Calculated properties

- non-crystalline In₂O₃, O atom (neighbours In at 2.07 Å (which has 4 O), In at 2.11 Å (5 O), In at 2.14 Å (5 O); 2.1 Å from the defect) at an O vacancy (charge +2; the missing O was bonded to 4 In; nearest metals In at 2.2 Å, In at 2.6 Å, In at 2.7 Å, In at 2.8 Å and In at 3.6 Å): r2SCAN with half a core hole (remark: such values missed their lab check; a learned potential made the glass; includes a lasting rearrangement of the glass) chemical shift of the O K absorption edge onset vs. the same atom with the defect absent 0.27 eV, centre-of-gravity shift of the O K-edge absorption spectrum with respect to the same atom in the defect-free cell -0.19 eV
- amorphous Ga2O3, Ga atom (bonded to 5 O; 3.04 Å from the defect) at an O vacancy (charge +2; the missing O was bonded to 3 Ga; nearest metals Ga at 2.4 Å, Ga at 2.7 Å, Ga at 2.8 Å, Ga at 3.0 Å and Ga at 3.0 Å): LAK on r2SCAN geometries (remark: such values missed their lab check; a learned potential made the glass) C_Q(⁷¹Ga) -17.7 MHz
- amorphous LaAlO3, one Ar atom, at one cell's lowest site, centred 2.37 Å from the nearest atom of the undisturbed glass, closest contact Ar to O 2.74 Å: rev-vdW-DF2 on r2SCAN+rVV10 geometries (remark: not checked against measurements; a learned potential made the glass) solution energy E_sol (gas-phase reference, negative = bound) 0.63 eV
- amorphous SiO2 with 4.1 Si-CH3 per nm², one impact of a neutral 35 eV Ar atom, incident along the normal, aimed at a point 0.1 Å from the middle of the widest gap between the top atoms, on a line that passes 1.83 Å from O 1.7 Å below the top and 1.53 Å from O 2.5 Å below the top, slab at 0 K, at the moment of the greatest force on the projectile: PBEsol on r2SCAN geometries (remark: not checked against measurements; one trajectory, not a mean; a learned potential made the glass) potential energy change ΔE_pot from the resting slab and far-off projectile 14.81 eV
- slab of GaN(0001) passivated with NH₂ on ¾ of its uppermost Ga atoms and NH₃ on the remaining ¼, after one-for-one replacement of NH₂ by Cl to a coverage of 2.9 Cl/nm², surface area of 1.05 nm² per cell: r2SCAN+rVV10 (remark: the polar slab has an unscreened field) vacuum level shift relative to the unmodified surface, referenced to the electrostatic potential deep in the slab 0.72 eV
- the gas-phase dissociative electron attachment e⁻ + WO2(OtBu)2 → WO(OtBu)2⁻ + O: PBE0-D3(BJ)//ωB97X-D3(BJ) (remark: not checked against measurements) thermochemical threshold at 0 K 6.49 eV
- anatase TiO₂ in I4₁/amd, No. 141, N atom occupying an O lattice site adjacent to a N atom occupying an O lattice site, charge -1, spin 1/2, about C1 symmetry, nucleus: O with 3 Ti at 1.93 to 1.99 Å, 2.76 Å from the atom with the most spin: r2SCAN on HSE06 geometries (remark: this charge is never the stable one) ¹⁷O quadrupolar coupling constant C_Q -0.83 MHz, spin density integrated over the atom's Voronoi cell 0.034 electrons
- NiSi(010) (clean surface, Pnma indexing, b = shortest axis), C atom (bonded to 3 H and B, and to Si of the surface) of intact adsorbed BMe3, adsorbed at a surface density of 0.89 × 10¹⁴ per cm²: PBEsol ΔSCF on r2SCAN+rVV10 geometries (remark: its lab check passed, but had no case like this; the thin slab distorts; the surface is metastable, as it has a lower form) BE(C 1s) relative to the Fermi edge with single-line experimental calibration 284.43 eV
- SiO₂ (amorphous) between the (111) faces of two platinum electrodes, Si atom (bonded to 2 O at 1.62 to 1.63 Å and 2 Pt at 2.29 to 2.33 Å; 2.1 Å into the amorphous SiO2 from the electrode's outer plane) in a stack: LAK ΔSCF on r2SCAN geometries (remark: atoms' shifts narrowly missed their lab check; one small model of the interface; the stack has a lower, rebuilt form; the shift's zero is unsure by a few tenths of an eV; the frozen core made Si's shifts 12% too large in test molecules) Si 2p peak shift toward higher binding energy from the average position in a-SiO₂ at 3 to 5.5 Å from the metal surface -1.82 eV
- a bilayer of GaSe-type GaInS2 (S-Ga-In-S from the bottom) on SnSe2 with its upper layer shifted 5/6 of the cell's long diagonal from AbC CbbC stacking, sites lettered from the bottom, anions in capitals, strained to a common lattice, AbC AccA is at 1/3: r2SCAN+rVV10 (remark: not checked against measurements) energy relative to AbC AccA stacking 45.63 meV per unit cell, perpendicular distance between facing atomic planes of neighbouring layers 3.549 Å, potential step (top vacuum minus bottom vacuum) -309.1 mV
- single adatom of Ru at a step of type A (square microfacet) on Ru(0001), its edge row having Co in every third site: transition-state theory on RPBE with PBEsol's prefactor (remark: the same calculation in r2SCAN+rVV10 missed its lab check on barriers; functionals disagree on its spin; the added element's arrangement is assumed; the prefactor is assumed, and may be tenfold off) exchange rate per path for step descent at 25 °C 500 s⁻¹, exchange rate per path for step descent at 100 °C 47000 s⁻¹, exchange rate per path for step descent at 250 °C 8.6e+06 s⁻¹, exchange rate per path for step descent at 400 °C 1.5e+08 s⁻¹
- diamond cubic Si, Cu at an interstitial site, charge 0, spin 1/2, about Td symmetry, nucleus: Cu with 10 Si at 2.42 to 2.76 Å, part of the defect and with the most spin: hybrid DFT (HSE06) (remark: not checked against measurements; probably depends on the cell's size) ⁶³Cu NQCC (eQV_zz/h) 0.00 MHz
- clean Al(111) surface, O atom (in O3Ru; bonded to Ru) of reacted RuO4 (split into O3Ru (on Al) and O (on Al)), adsorbed at a surface density of 0.91 × 10¹⁴ per cm²: PBEsol ΔSCF on r2SCAN+rVV10 geometries (remark: not checked against measurements; other products may be lower) O 1s binding energy shift relative to O bonded to Ru in gas-phase RuO₄ (work function of the adsorbate-free surface added) -5.66 eV
- amorphous indium gallium oxide with an atomic In:Ga ratio of 2:1, O atom (neighbours In at 2.08 Å (which has 5 O), In at 2.09 Å (5 O), In at 2.24 Å (6 O); 2.63 Å from the defect) at an O vacancy (charge +2; the missing O was bonded to 2 In and 1 Ga; nearest metals Ga at 2.1 Å, In at 2.3 Å, In at 2.4 Å, In at 3.4 Å and In at 3.6 Å): r2SCAN with half a core hole (remark: such values missed their lab check; a learned potential made the glass) chemical shift of the O K absorption edge onset vs. the same atom with the defect absent -1.15 eV, centre-of-gravity shift of the O K-edge absorption spectrum with respect to the same atom in the defect-free cell -0.37 eV
- otherwise clean InAs(001)-β2(2×4) surface, reaction AsH3(g) + CH3* → AsH2* + CH4(g) (exchange with a surface group; the molecule's H atom bonds to the surface group's C atom, and the rest of the molecule stays on the surface) at a surface In atom at the trench's edge, H adsorbed on a neighbouring As atom, 2.96 nm² slab cell: transition-state theory on r2SCAN+rVV10 (remark: not checked against measurements) log10 of the gas-surface reaction rate in s⁻¹ per free site at a reactant gas pressure of 1 Torr and 400 °C -1.5, log10 of the gas-surface reaction rate in s⁻¹ per free site at a reactant gas pressure of 1 Torr and 550 °C -0.9, log10 of the gas-surface reaction rate in s⁻¹ per free site at a reactant gas pressure of 1 Torr and 700 °C -0.4, log k (base 10, s⁻¹) referenced to the adsorbed state, T = 400 °C 4.7, log k (base 10, s⁻¹) referenced to the adsorbed state, T = 550 °C 6.0, log k (base 10, s⁻¹) referenced to the adsorbed state, T = 700 °C 7.0
- amorphous phase of In-Ga-Zn-O with 1:3:6 cation stoichiometry, Ga atom (bonded to 4 O; 3.88 Å from the defect) at interstitial H (charge -1; as a hydroxyl; nearest metals Zn at 2.4 Å, Zn at 2.4 Å, Ga at 2.6 Å, In at 2.7 Å and Ga at 3.0 Å): DFT (r2SCAN) (remark: such values missed their lab check; a learned potential made the glass; metals trap two of the electrons, and in HSE06 such forms are almost never as stable as charge +1; includes a lasting rearrangement of the glass) C_Q(⁷¹Ga) 13.2 MHz, asymmetry parameter η of the electric field gradient tensor 0.25